According to MACE-MPA-0 (machine-learned potential), Cu3Ru2Mo3 (space group R32) (remark: without LO-TO splitting) has a highest zone-center phonon of 281 cm-1. At the EAM (force field) level, Pt2AuAl (space group P4/mmm) (remark: doubtful: it relaxed to a cell whose proportions differ from the given one's by over 8%; without LO-TO splitting) shows a highest zone-center phonon of 281 cm-1. At the HSE03 level, W3Pt2Ni (space group P4/mmm) (remark: without LO-TO splitting) shows a highest zone-center phonon of 223 cm-1. At the PBEsol level, Pd2CuSn3 (space group R-3c) (remark: without LO-TO splitting) shows a highest zone-center phonon of 229 cm-1. According to PBEsol, Sn2In6Ba (space group P4/mmm) (remark: without LO-TO splitting) has a highest zone-center phonon of 145 cm-1. At the BEEF-vdW level, Ti2SiAsTe2 (space group P-4m2) (remark: without LO-TO splitting) shows a highest zone-center phonon of 339 cm-1. According to PET-OMat-S (machine-learned potential), Pb3Ge5Se2Te6 (space group Cm) (remark: without LO-TO splitting) has a highest zone-center phonon of 179 cm-1. At the SevenNet-l3i5 (machine-learned potential) level, VHfAl2N4 (space group R3m) (remark: without LO-TO splitting) shows a highest zone-center phonon of 748 cm-1. At the PET-OMat-S (machine-learned potential) level, Cu3Co2PtNi2 (space group Fmmm) (remark: without LO-TO splitting) shows a highest zone-center phonon of 275 cm-1. According to GFN1-xTB (tight binding), GaB3N3P (space group Amm2) (remark: doubtful: it relaxed to a cell whose proportions differ from the given one's by over 8%; without LO-TO splitting) has a highest zone-center phonon of 1779 cm-1. At the SevenNet-l3i5 (machine-learned potential) level, LiRbCs4O2Se (space group P4/mmm) (remark: without LO-TO splitting) shows a highest zone-center phonon of 870 cm-1. According to MACE-MPA-0 (machine-learned potential), Ni2Cu6Ta (space group C2/m) (remark: without LO-TO splitting) has a highest zone-center phonon of 212 cm-1.